| Formula | Symmetry | System | Functional | Remark | net spin moment [μ_B/atom] |
|---|---|---|---|---|---|
| Al3AgMn2 | P4/mmm, no. 123 | - | WC | - | 0.68 |
| FeAu9Zn2 | P4/mmm | - | DFT-PBEsol | - | 0.27 |
| CrLi3O8 | I-42m, no. 121 | - | DFT-PBEsol | - | 0.08 |
| Pb2MnWO6 | C2/m | spins 120° spiral | DFT-PBEsol | - | 0.00 |
| ZrMnY2S6 | R3, no. 146 | +1.6% biaxial strain in the (10-10) plane | DFT-HSE06 | - | 0.50 |
| Ba2Mg4CoPt | Amm2 | Amm2 order with 44% unlike pairs | SOGGA11 | - | 0.07 |
| VMoTe4 | P-3m1, no. 164 | +2% biaxial strain in the (0001) plane | SCAN+rVV10 | - | 0.17 |
| NiPtCo3Fe5 | P4mm, no. 99 | -1.5% uniaxial strain along [110] | DFT-PBEsol | - | 1.93 |
| ReSnS4 | C2/m, no. 12 | at 6 GPa | r2SCAN-L | - | 0.00 |
| Pd5VSi | P4/mmm, no. 123 | on the lattice of TiPd5Si | DFT (LDA) | - | 0.19 |
| MnSe | P6_3/mmc, no. 194 | - | SOGGA | not the ground state | 1.86 |
| TlFe5 | P4/mmm, no. 123 | - | optPBE-vdW | - | 2.07 |
| MnRb2CsO4 | I-42m, no. 121 | - | rMS-RPBEl | - | 0.25 |
| HfCoCu2Se4 | I-42m, no. 121 | - | DFT-PBEsol | - | 0.38 |
| SnPd2U2 | P4/mbm, no. 127 | - | PBEsol+SOC | - | 0.67 |
| AlCr2Ta2C3 | P6_3/mmc, no. 194 | +1% biaxial strain in the (0001) plane | DFT-r2SCAN | - | 0.38 |